First-principles data

Q: What does HSE06 give for cubic NaMoTl2F6 (space group Fm-3m) (+2% biaxial strain in the (111) plane)?
A: The net spin moment is 0.30 μ_B/atom.

Task: estimate the RS-DDH result for orthorhombic GeGa2O4 (space group Ama2).
Answer: computed bandgap energy 5.62 eV

Q: What does HISS give for rhombohedral CaRuPb2O6 (space group R-3)?
A: The net spin moment is 0.20 μ_B/atom.

Q: What does LDA give for CaV2Ga4 (space group I4/mmm)?
A: The mean atomic volume is 15.4 A^3/atom.

Task: estimate the PET-OMat-S (machine-learned potential) result for orthorhombic Ta6NiPt3 (space group Amm2) (remark: without LO-TO splitting).
Answer: highest phonon wavenumber at q = 0 (without LO–TO splitting) 179 cm⁻¹

Q: What does r2SCAN give for Mg4La2AlInO2 (space group I4/mmm)?
A: The mass per unit volume is 4.438 g/cm3, the average nearest-neighbour interatomic distance is 2.514 Å, the cell parameter a is 6.496 Å, the lattice parameter c is 9.733 Å and the mean bond length between the Mg site and its 2 nearest neighbours is 2.297 Å.

Task: estimate the HSE06 result for hexagonal ZnS.
Answer: computed minimum direct band gap 3.454 eV
Measurements on it find a band gap of 3.91 eV (2H, 2 K, gap at Gamma).

Task: estimate the r2SCAN result for TlAlS2 (space group I4/mcm).
Answer: mass per unit volume 4.935 g/cm3, average nearest-neighbour interatomic distance 2.454 Å, cell parameter a 8.135 Å, lattice parameter c 6.010 Å and mean bond length between the Tl site and its 6 nearest neighbours 3.073 Å

Task: estimate the r2SCAN result for CaMoN2 (space group P63/mmc) (remark: doubtful: the gap is so narrow that the bands may be crossed or inverted).
Answer: computed bandgap energy 0.13 eV

Q: What does SOGGA11-X give for trigonal AgGaPH (space group P3m1)?
A: The mean atomic volume is 17.4 A^3/atom.

Task: estimate the PET-OMat-S (machine-learned potential) result for chalcopyrite CuBS2.
Answer: average lattice thermal conductivity at 300 K 8.548 W/m-K, lattice thermal conductivity perpendicular to the c axis at 300 K 8.123 W/m-K, c-axis phonon thermal conductivity κ_ph at T = 300 K 9.398 W/m-K and mean κ_lat of the monoisotopic crystal at T = 300 K 8.671 W/m-K

Task: estimate the LDA result for TiAu5 (space group Cmmm) (at 15 GPa).
Answer: net spin moment 0.05 μ_B/atom

Q: What does HSE06 give for tetragonal Cu2InGaSe4 (space group I-4) (+1% uniaxial strain along [110])?
A: The computed minimum direct band gap is 1.074 eV.

Task: estimate the vdW-DF-cx result for tetragonal InAsO4 (space group I4_1/amd).
Answer: mean atomic volume 12.6 A^3/atom

Task: estimate the PBEsol result for Sc3AlO6 (space group R-3).
Answer: ε(0) 13.8

Task: estimate the SevenNet-0 (machine-learned potential) result for trigonal NiPtSn2 (space group P-3m1).
Answer: bulk elastic modulus 116 GPa